First-principles data

At the DFT-PBEsol level, orthorhombic Al6FeRu (space group Pmn2_1) (remark: doubtful: two programs disagree under PBEsol) shows an extinction coefficient k at 589 nm of 1.998 and an optical constant n at 193 nm of 1.115. At the DFT-PBEsol level, monoclinic NiPt7Si8 (space group Pm) shows a density of states within about 0.4 eV of the Fermi energy of 0.260 states/eV per atom. At the DFT-PBEsol level, the (100) facet of tetragonal CuGeSiTi (space group P4/nmm) (9.0 Å film) shows a theoretical energy band gap of 0.0 eV. According to r²SCAN+rVV10, the (100) surface of BaCaPt (space group P4/nmm) (11.8 Å film) has a WF of 2.7 eV. According to rVV10, a sheet of Hf3S4SeTe (space group Cm) (2 layers) (remark: doubtful) has an ionization energy of 5.3 eV. According to SevenNet-0 (machine-learned potential), NbW3Co3NiGe4 (space group Pm) has a bulk elastic modulus of 209 GPa. When O2Pb (β, P42/mnm) is measured, the optical gap is 1.7 eV. According to HISS, pyrite-type O2Pb has a theoretical largest energy gap near the Fermi level of 0.861 eV and a theoretical E_gap (HOMO-LUMO) of 0.861 eV. According to SCAN, cubic Ge4SiTa3 (space group P-43m) (remark: doubtful: it includes the strain energy of another functional's geometry) has a formation energy from the elements of 0.9 eV/atom. At the DFT (r2SCAN) level, the (110) facet of tetragonal MgZr (space group P4/nmm) (10.8 Å film) shows a WF of 3.5 eV. According to hybrid DFT (HSE06), the (11-20) facet of rhombohedral AgAl4Co2Ir (space group R-3m) (4.2 Å film) has a theoretical energy band gap of 0.0 eV. According to PBEsol+DMFT, the (10-10) facet of rhombohedral CoF6Sn (space group R-3) (4.5 Å film) has a largest screened d-shell local moment in the paramagnetic phase of 2.930 μB and a largest instantaneous d-shell moment m_inst of 2.942 μB. At the hybrid DFT (HSE06) level, the (101) facet of tetragonal La3SrZn2 (space group P4/mmm) (10.9 Å film) shows a density of states within about 0.2 eV of the Fermi energy of 0.948 states/eV per atom.